KBiS2 (P4/mmm), (110) surface, 17.8 Å film by DFT-PBEsol (remark: doubtful: the reference from which the result counts may be unsound) → E_surf -0.01 J m-2
ordered PbS0.5Se0.5 (P4/mmm, tetragonal), (110) surface plane, 12.0 Å thick film by WC (remark: doubtful: it includes the strain energy of another functional's geometry) → E_surf 0.23 J m-2
YSn3 (Pm-3m, cubic), (111) surface plane, 8.0 Å thick film by DFT-r2SCAN (remark: doubtful: it includes the strain energy of another functional's geometry) → E_surf 0.35 J m-2
InGaAlP3 (P3m1, trigonal), (11-20) surface plane, 8.0 Å thick film by DFT-PBE → E_surf 0.66 J m-2
rutile MoO2 (P42/mnm), (001) surface, 6.4 Å film by CHGNet 0.3.0 (machine-learned potential) → E_surf 1.02 J m-2
Mg2Y Laves phase, (10-10) surface plane, 5.2 Å thick film by DFT-PBE (remark: doubtful: it includes the strain energy of another functional's geometry) → E_surf 0.89 J m-2
NaCl-type CsCl, (110) surface plane, 22.5 Å thick film by DFT-PBE → E_surf 0.18 J m-2
periclase (MgO), (110) surface plane, 12.0 Å thick film by PET-OMAD-S (machine-learned potential) → E_surf 2.31 J m-2 [measured: MgO (Fm-3m): surface energy = 1.2 J/m² (298 K)]